First-principles data

| Compound | System | Theory | Remark | Quadrupole coupling C_Q of ¹¹⁵In [MHz] |
|---|---|---|---|---|
| amorphous indium gallium oxide with an atomic In:Ga ratio of 2:1 | In atom (bonded to 6 O; 4.00 Å from the defect) at interstitial H (charge +1; as a hydroxyl; nearest metals In at 2.6 Å, In at 2.6 Å, In at 2.8 Å, Ga at 2.8 Å and Ga at 3.0 Å) | LAK on r2SCAN geometries | such values missed their lab check, which had only other elements; a learned potential made the glass | 155 |
| amorphous In₂O₃ (a-In₂O₃) | In atom (bonded to 5 O; 3.57 Å from the defect) at two interstitial H from a split H2 (charge 0; as one H on metal and a hydroxyl; the metals nearest to either H are In at 1.7 Å, In at 2.7 Å, In at 2.8 Å, In at 2.9 Å and In at 3.2 Å) | HSE06 on r2SCAN geometries | such values missed their lab check, which had only other elements; a learned potential made the glass; includes a lasting rearrangement of the glass | 208 |
| amorphous indium zinc oxide with an atomic In:Zn ratio of 2:1 | In atom (bonded to 5 O; 2.53 Å from the defect) at an O vacancy (charge +2; the missing O was bonded to 3 In; nearest metals In at 2.1 Å, In at 2.5 Å, In at 2.8 Å, Zn at 3.0 Å and Zn at 3.3 Å) | HSE06 on r2SCAN geometries | such values missed their lab check, which had only other elements; a learned potential made the glass; includes a lasting rearrangement of the glass | 172 |
| amorphous indium zinc oxide with an atomic In:Zn ratio of 5:1 | In atom (bonded to 6 O; 2.61 Å from the defect) at interstitial H (charge -1; as a hydroxyl; nearest metals In at 2.5 Å, In at 2.6 Å, In at 2.6 Å, In at 2.8 Å and In at 2.9 Å) | HSE06 on r2SCAN geometries | such values missed their lab check, which had only other elements; a learned potential made the glass; it may ionize in a larger cell; metals trap two of the electrons, and in HSE06 such forms are almost never as stable as charge +1 | -125 |